Compound	Symmetry	System	Functional	Remark	Result	experiment
Pb3C2Ge	I-4m2, #119	-	DFT (PBE)	-	lowest optical phonon at the zone centre (negative if imaginary) 35.52 cm⁻¹	-
MgZnSc4O8	F-43m, #216	+2.4% strain along the [001] axis, no transverse cell relaxation	rigid-ion Morse (force field)	-	energy relative to the unstrained cell 5.050 meV/atom; uniaxial stress, positive in tension 5.587 GPa	-
ordered Sn0.2Si0.3Ge0.5	Cm, #8	+2.4% equibiaxial strain in (100)	DFT (PBEsol)	-	calculated band gap 0.00 eV	-
SnGeSi2O8	Cmmm, #65	-0.8% equibiaxial strain in (001)	optB88-vdW	-	electron effective mass 0.29 electron masses	-
ScGa2AlO6	R3	R3 order with 54% unlike pairs	SevenNet-l3i5 (machine-learned potential)	-	formation energy -2.51 eV per atom	-
MnFePtNi9	P4mm, #99	shear strain of +4.5% between the [001] and [110] directions	DFT (PBE)	-	density of states within about 0.4 eV of the Fermi level 1.091 states/eV per atom; spin polarisation near the Fermi level -38.59 %; largest spin moment on one atom 3.136 μB	-
MgTiGeO5	Amm2, #38	-	DFT (PBEsol)	-	volume 11.1 Å³ per atom	-
BeSiN2	P-6m2	-	PBE+D3(BJ)	-	density 2.885 g/cm³; mean distance to the nearest neighbour 1.681 Å; lattice constant a 2.912 Å; lattice constant c 5.105 Å; mean distance from the Si site to its 3 nearest neighbours 1.681 Å	BeSiN2 (wurtzite, P63mc): density = 3.12 g/cm³ (pycnometric)
Si5GeP8	Pm	-	DFT (r2SCAN)	-	density of states within about 0.4 eV of the Fermi level 0.101 states/eV per atom	-
LuYO3	P3m1, #156	-	SevenNet-l3i5 (machine-learned potential)	-	volume 13.3 Å³ per atom	-
BiRuO3	R3m, #160	constrained to the BiAlO3 lattice	DFT (PBE)	doubtful	largest spin moment on one atom 0.270 μB	-
AlSc2In2N5	R3m	-	DFT (PBE)	-	formation energy -0.79 eV per atom	-
rutile TiO2	-	-0.75% equibiaxial strain in (001)	PET-OMat-S (machine-learned potential)	-	energy relative to the unstrained cell 1.207 meV/atom; mean in-plane stress, positive in tension -2.475 GPa	-
Nb3WPd4Si4	Pm, #6	-	DFT (PBEsol)	-	density of states within about 0.4 eV of the Fermi level 0.531 states/eV per atom	-
SrMg2CO	P3m1, #156	-2.4% equibiaxial strain in (10-10)	DFT (PBEsol)	without LO-TO splitting	highest zone-center phonon 523 cm⁻¹	-
K2NaAsCl6	Fm-3m, #225	at a pressure of 1 GPa	DFT (PBEsol)	-	hole mass (harmonic mean over directions) 2.115 m_e	-